Computed values

Formula  Case  Method  Remark  Result
acid hydrolysis of the Zr–O bond in the ZrO₂ cluster model Zr(OH)₃-OZr(OH)₃ by aqueous H₃O⁺  3 further explicit waters, etchant at 1 mol/L, hydrolysis  LC-ωPBE-D3(BJ)/SMD//B3LYP-D4  this method missed its lab check; includes the metal's uptake of water; the metal may hold too few waters; forms with a further bridge, which can be much lower, were left out  ΔGRC relative to isolated reactants (T = 25 °C) -80.5 kJ mol⁻¹; Gibbs energy of the activated complex for zirconium–oxygen bond rupture minus that of the isolated reactants at 25 °C -23.0 kJ mol⁻¹; free energy of the product complex with respect to the isolated reactants at 25 °C -69.1 kJ mol⁻¹
aqueous cleavage of the Ge-H bond of GeH(GeH3)2-H (a cluster model of germanium) by OH⁻ with N(CH3)4⁺  3 further explicit waters, etchant at 1 mol/L, its parts already together, direct path with no adduct  r²SCAN-D4/SMD//B3LYP-D4  this method missed its lab check  ΔGRC relative to isolated reactants (T = 25 °C) 23.1 kJ mol⁻¹; ΔG of the intermediate vs. separated reactants (bond broken, new group bound to the center, 25 °C) 105.7 kJ mol⁻¹; free energy of the product complex with respect to the isolated reactants at 25 °C 7.3 kJ mol⁻¹